formula, symmetry, system, functional, result
MgBe3GeN4, "P3m1, no. 156", -, DFT (r2SCAN), ion-clamped dielectric constant 4.94; frequency of the softest optical mode at the Brillouin-zone center 150 1/cm; highest zone-centre phonon wavenumber with the longitudinal-optical (LO) correction 1007 1/cm
Cs2Au, "I4/mmm, no. 139", (1 0 5) surface, r2SCAN+rVV10, E_surf 0.2 J/m^2
Ca3AlSb3, Pnma, -, "Meep, on r2SCAN with the gap of HSE06", ER of the wire-grid polarizer (WGP) at 365 nm 46.5 dB; WGP transmittance at 365 nm 61 %
Ta5VRe4, "P4/mmm, no. 123", -, DFT (r2SCAN), ρ 17.59 g/cm^3; decomposition energy ΔE_d (compound minus competing phases) 39 meV/atom; cohesive energy E_c 7.79 eV per atom; N(E_F) 0.26 per eV per atom